At the r²SCAN+rVV10 level, polar orthorhombic HfO<sub>2</sub> (space group Pca2_1) with 6.25% of the cations replaced by La and 6.25% by P (fully relaxed, single Hf<sub>28</sub>La<sub>2</sub>P<sub>2</sub>O<sub>64</sub> SQS) (remark: the polar phase is strongly distorted) shows an average transverse effective charge Z*<sub>T</sub> of La of 4.30 e, an average transverse effective charge Z*<sub>T</sub> of Hf of 5.17 e, an average transverse effective charge Z*<sub>T</sub> of P of 3.97 e and an average transverse effective charge Z*<sub>T</sub> of O of -2.52 e.